In3GaP2As2 (Amm2), at 2 GPa by GGA-PBEsol (remark: doubtful: the gap is so narrow that the bands may be inverted) -> hole mass (harmonic mean over directions) 0.062 m_e
AgSbO2 (C2/m) by AM05 -> hole mass (harmonic mean over directions) 1.365 m_e
Rb2PtC2 (P-3m1) by GGA-PBEsol (remark: doubtful) -> hole mass (harmonic mean over directions) 0.489 m_e
Sc3GaO6 (R3), on the lattice of In3GaO6 by LDA -> hole mass (harmonic mean over directions) 1.176 m_e
LuAlO3 (R3c), -0.8% biaxial strain in the (0001) plane by GGA-PBEsol -> hole mass (harmonic mean over directions) 1.707 m_e, energy relative to the unstrained cell 2.123 meV/atom, mean in-plane stress, positive in tension -3.935 GPa
MoSSe (P63mc) by TPSS -> hole mass (harmonic mean over directions) 0.770 m_e
SiGeAs2O (P21) by r²SCAN -> hole mass (harmonic mean over directions) 0.620 m_e
BeZnS2 (R3m), +3% biaxial strain in the (0001) plane by LDA -> hole mass (harmonic mean over directions) 0.609 m_e